Simulation summary

[r²SCAN ΔSCF] low-density amorphous InGaZnO₄ (5.24 g/cm³), O atom (of a hydroxyl; neighbours Zn at 2.01 Å (which has 4 O), In at 2.26 Å (6 O), In at 2.29 Å (3 O); H at 0.972 Å; 0.97 Å from the defect) at interstitial H (charge -1; as a hydroxyl; nearest metals Zn at 2.4 Å, Ga at 2.6 Å, In at 2.6 Å, In at 2.7 Å and Ga at 2.9 Å) (remark: a learned potential made the glass; metals trap two of the electrons, and in HSE06 such forms are almost never as stable as charge +1; without the cell's charged background, about 0.2 eV higher per unit of positive charge): core-electron binding energy shift ΔCEBE of O 1s from the O mean in the defect-free film = 1.49 eV